compound, space group, system, method, remark, a_iso(²⁷Al) [MHz], axial hyperfine coupling constant b of ²⁷Al with A∥ = a + 2b [MHz]
sapphire (Al2O3), -, "vacancy–C complex (V_{O}–C_{O}), charge -1, spin 1/2, about C1 symmetry, nucleus: Al with 5 O at 1.89 to 2.08 Å and 1 C at 1.91 Å, 5.68 Å from the atom with the most spin", hybrid DFT (HSE06), the isotropic part lacks core polarization, 110, 5.77
wurtzite AlN, -, "As-for-N substitution, charge +1, spin 1/2, about C3v symmetry, nucleus: Al with 4 N at 1.90 to 1.91 Å, 3.13 Å from the atom with the most spin", PBEsol on HSE06 geometries, the isotropic part lacks core polarization, 8.71, 0.32
hafnon (HfSiO4), -, "Al-for-Si substitution, charge +1, spin 1, about C2 symmetry, nucleus: Al with 4 O at 1.68 to 1.79 Å, part of the defect, 1.79 Å from the atom with the most spin", PBEsol on HSE06 geometries, "a lower, rearranged state exists; not a gapped ground state in this method; the isotropic part lacks core polarization", -16.0, 0.46
orthorhombic Si2N2O, "Cmc21, No. 36", "vacancy–Al complex (V_{N}–Al_{Si}), charge -1, spin 1/2, about C1 symmetry, nucleus: Al with 1 O at 1.73 Å and 2 N at 1.85 to 1.86 Å, part of the defect, 2.69 Å from the atom with the most spin", PBEsol on HSE06 geometries, the isotropic part lacks core polarization, -17.7, 5.11
quartz (SiO2), "P3221, No. 154", "C–Al complex (C_{Si}–Al_{Si}), charge 0, spin 1/2, about C1 symmetry, nucleus: Al with 4 O at 1.70 to 1.84 Å, part of the defect, 3.62 Å from the atom with the most spin", DD-PBE0 on HSE06 geometries, the isotropic part lacks core polarization, -0.18, 0.45
monoclinic HfO2, "P21/c, No. 14", "H–Al complex (H_{i}–Al_{Hf}), charge +1, spin 1/2, about C1 symmetry, nucleus: Al with 6 O at 1.87 to 2.18 Å, part of the defect, 2.93 Å from the atom with the most spin", r2SCAN on HSE06 geometries, "a lower, rearranged state exists; the isotropic part lacks core polarization", -1.12, 0.49
4H-SiC, -, "O–Al complex (O_{i}–Al_{Si}), 4H polytype, charge 0, spin 1/2, on the quasi-cubic site of Si, about Cs symmetry, nucleus: Al with 1 O at 1.86 Å and 4 C at 1.93 to 2.36 Å, part of the defect, 2.36 Å from the atom with the most spin", hybrid DFT (HSE06), the isotropic part lacks core polarization, -10.5, 0.94
diamond cubic Si, -, "B–Al complex (B_{Si}–Al_{Si}), charge -1, spin 1/2, about C3v symmetry, nucleus: Al with 1 B at 2.28 Å and 3 Si at 2.46 Å, part of the defect, 2.28 Å from the atom with the most spin", PBEsol on HSE06 geometries, probably depends on the cell's size; the isotropic part lacks core polarization, 19.0, 9.55
tetragonal SrTiO3, -, "Al-for-Ti substitution, charge 0, spin 1/2, about C1 symmetry, nucleus: Al with 6 O at 1.88 to 1.95 Å, part of the defect, 1.92 Å from the atom with the most spin", hybrid DFT (HSE06), this charge is never the stable one; some of the distortion may be the host's own; the isotropic part lacks core polarization, -19.1, 0.85